Simulation summary

AM05 predicts that Au1 Cu4 Zr1 (space group F-43m) has a formation enthalpy of -0.3 eV atom⁻¹.